Compound & System & Theory & Remark & Si IAO charge (ground state) [e] \\
\hline
amorphous SiO2 on amorphous InGaZnO4 (model 2) & Si atom (bonded to 4 O at 1.61 to 1.64 Å; 6.1 Å from the defect's centre; 1.1 Å into the amorphous SiO2 from the interface) at an O vacancy with added H (charge +3; 0.6 Å into the amorphous InGaZnO4 from the interface) in a stack & HSE06 & one small model of the interface; includes a wider rearrangement of the stack; atoms move off their sites; the passivant doesn't stay bonded at the defect & 1.79 \\